Calculated properties

Q: What does DFT (r2SCAN) give for Ta2CN (P4/mmm)?
A: The atomic volume is 11 A^3/atom.

Q: What does DFT (r2SCAN) give for the (1 0 1) facet of Al1 O8 Sr4 Ta1 (Cmmm) (outermost layer Al1 O8 Sr4 Ta1, subsurface Al1 O8 Sr4 Ta1)?
A: The E − E_VBM of occupied surface states is 0.45 eV, the empty surface state depth below E_C is 0.41 eV and the direction-averaged surface stress (tensile positive) is 2.0 N/m.

Task: estimate the hybrid DFT (HSE06) result for the (101̄4) facet of As1 La1 O1 Zn1 (R3̄m) (outermost layer ZnO, subsurface LaAs, from the bulk band edges).
Answer: VBM depth below vacuum 4.0 eV

Q: What does hybrid DFT (HSE06) give for the Cᵢ-Bi_Si associate in diamond cubic Si (Fd3̄m) (remark: the host may rearrange around Bi_Si–C_i(0))?
A: The (1+/0) thermodynamic transition level above the valence band edge is 0.63 eV and the donor ionization energy (1+/0) is 0.52 eV.

Q: What does DFT (r2SCAN) give for the (1 0 0) facet of rutile-type PdF₂ (outermost layer F, subsurface Pd)?
A: The surface formation energy is 0.8 J/m².

Task: estimate the hybrid DFT (HSE06) result for the (0 1 0) facet of Cu1 F3 Na1 (P2₁/c) (outermost layer F, subsurface F and Na, from the bulk band edges).
Answer: VBM depth below vacuum 8.0 eV

Task: estimate the r2SCAN+rVV10 result for Ca1 O3 Se1 (P2₁/c).
Answer: energy cost of exfoliation per unit area (ΔE_exf) 15.2 meV/Å^2, E_exf 40 meV atom⁻¹, exfoliation energy from a more stable stacking 15.5 meV/Å^2 and monolayer ionization energy 6.31 eV

Q: What does r2SCAN with HSE06 band edges give for the V_C defect in 27R-SiC (Wyckoff 3a (0, 0, 0.25), at the chemical potential limit that most favors the defect)?
A: The formation energy (E_F = E_g/2) is 3.43 eV.

Task: estimate the r2SCAN with HSE06 band edges result for O on S's site in Au3SbS3 (R3c) (remark: further charges may be stable).
Answer: (0/2-) thermodynamic transition level above the valence band edge 1.97 eV and (0/2-) thermodynamic transition level below the conduction band edge 0.04 eV

Task: estimate the r2SCAN+rVV10 with HSE06 band edges result for interstitial S in BiPS4 (Ibca) (in the growth that favours it most).
Answer: formation energy (E_F = E_g/2) 0.77 eV

Q: What does PBE0 give for the Sn_Ga-N_O associate in beta-Ga₂O₃ (C2/m)?
A: The (2+/1+) thermodynamic transition level above the valence band edge is 1.53 eV and the (1+/0) thermodynamic transition level above the valence band edge is 2.11 eV.

Q: What does DFT (r2SCAN) give for the (1 0 1) facet of Ni2 O5 P1 (I4₁/amd) (outermost layer half a layer of O, subsurface O and 3 Ni)?
A: The work function Φ is 5.7 eV.

Task: estimate the DFT (r2SCAN) result for the (100) surface of W10O29 (P2/m) (ending in WO over O, O and O).
Answer: work function Φ 6.3 eV

Q: What does DFT (r2SCAN) give for the (101̄1) facet of rhombohedral B₄C (outermost layer half a layer of B, subsurface B and 2 B)?
A: The work function Φ is 5.1 eV.

Q: What does r2SCAN+rVV10 on a learned potential's paths give for Zn migration by the vacancy mechanism in Cd7ZnTe8 (F-43m) (charge: 2, path: the easiest)?
A: The E_m (hops between the migrating species' own sites only) is 1.88 eV.

Q: What does PBE0 give for the S_O-F_O associate in m-HfO₂ (remark: F_O–S_O(+7) is lower with its parts further apart; F_O–S_O(+7) may not be converged; F_O–S_O(+5) may not be converged; a level of F_O–S_O may be missing)?
A: The (7+/5+) thermodynamic transition level above the valence band edge is 1.15 eV.

Q: What does r2SCAN with HSE06 band edges give for the Hᵢ defect in Ca1 H2 O7 P2 (C2/c) (at the defect's most favorable μ limit)?
A: The defect formation energy at the valence band maximum (q = +1) is -2.49 eV.

Q: What does DFT (r2SCAN) give for the neutral V_O defect in apatite-type Sr₁₀(PO₄)₆S (6g (0.1, 0.38, 0.07), oxygen-rich growth)?
A: The formation energy E_f is 5.1 eV.

Q: What does r2SCAN+U+rVV10 give for the (0 0 1) facet of alpha-VO(SO₄) (P4/n) (outermost layer O, subsurface 4 O, from the bulk band edges)?
A: The EA is 5.3 eV.

Task: estimate the r2SCAN+rVV10 with HSE06 band edges result for the O_N defect in hexagonal BN (remark: further charges may be stable; The perfect crystal gains by a distortion that a defect or a carrier set off in another calculation, so it is probably unstable at 0 K, and these numbers are for the undistorted form).
Answer: no. of unpaired electrons for defect charge +1 0.00 and no. of unpaired electrons for defect charge 0 1

Q: What does DD-RSH-CAM give for Ni on Al's site in Ag2Al2TeS3 (C2)?
A: The (1+/0) thermodynamic transition level above the valence band edge is 0.22 eV, the donor ionization energy (1+/0) is 2.89 eV, the acceptor ionization energy (0/1-) is 0.47 eV and the (0/1-) thermodynamic transition level below the conduction band edge is 2.63 eV.

Task: estimate the r2SCAN with HSE06 band edges result for the C_O defect in As2 O5 (P4₁2₁2) (8b site (0.02, 0.76, 0.67), in equilibrium with the compound's decomposition products) (remark: further charges may be stable).
Answer: formation energy (E_F = E_g/2) 4.67 eV

Q: What does DFT (r2SCAN) give for the (100) surface of VW3 (Fm-3m) (ending in half a plane of VW over 2 W)?
A: The surface formation energy is 4.1 J/m².

Task: estimate the r2SCAN with HSE06 band edges result for the Hf_Y defect in orthorhombic YF₃ (Pnma).
Answer: 300 K emission peak width (FWHM) for capture of a VBM hole by the 0 charge state 0.80 eV

Task: estimate the r2SCAN+rVV10 result for the neutral V_In defect in In1 S1 Sb1 (C2/m) (In-rich).
Answer: formation energy without structural relaxation 3.99 eV

Q: What does DFT (r2SCAN) give for the (112) surface of LuTaO4 (I41/a) (ending in O over 2 O, O and Lu2Ta2, from the bulk band edges)?
A: The EA is 2.4 eV.

Task: estimate the DFT (r2SCAN) result for the (1 2 1) facet of orthorhombic YInO₃ (outermost layer O, subsurface 2 O, from the bulk band edges).
Answer: EA 3.3 eV

Task: estimate the DFT (r2SCAN) result for the (1̄ 3 1) facet of Mn3 Pr2 S12 Sb4 (P1̄) (outermost layer S, subsurface PrSb, from the bulk band edges) (remark: 4f levels left out).
Answer: VBM depth below vacuum 4.7 eV

Task: estimate the DFT (r2SCAN) result for the (101̄1) facet of NiAs-type IrSb (outermost layer half a layer of Ir, subsurface Sb).
Answer: Δz of surface Ir (positive away from the slab center) -2.40 angstrom

Q: What does r2SCAN+U give for the (0 0 1) facet of Ba1 Fe2 O8 P2 (P1) (outermost layer Fe, subsurface O, from the bulk band edges)?
A: The EA is 2.3 eV.

Task: estimate the DFT (r2SCAN) result for the (1 0 0) facet of Ni1 Sb1 Zn1 (F4̄3m) (outermost layer half a layer of Ni, subsurface ZnSb).
Answer: surface formation energy 1.2 J/m²

Q: What does DFT (r2SCAN) give for the (001) surface of CsV2OS2 (P4/mmm) (ending in half a plane of Cs over S) (remark: The work function lies outside the usual range, so it may be wrong)?
A: The Δz of surface Cs (positive away from the slab center) is -0.39 angstrom.